First-principles data

Formula & Symmetry & Theory & Interband ε2 (0.5 eV) & Interband ε2 (0.75 eV) & Interband ε2 (1 eV) & Interband ε2 (1.25 eV) & Interband ε2 (1.5 eV) & Interband ε2 (2 eV) \\
\hline
monoclinic Ti₂Pt₄Zn₃ & C2/m & r2SCAN meta-GGA & 43 & 37 & 33 & 30 & 29 & 24 \\
tetragonal Sr₂AuZn₄Ga₃ & P4̄m2 & r2SCAN meta-GGA & 92 & 42 & 32 & 23 & 19 & 19 \\
tetragonal CaIr₂Zn₉ & I4₁/amd & r2SCAN meta-GGA & 107 & 69 & 49 & 30 & 24 & 17 \\
La8NiRh2C & P2/m & r2SCAN meta-GGA & 57 & 41 & 37 & 28 & 22 & 16 \\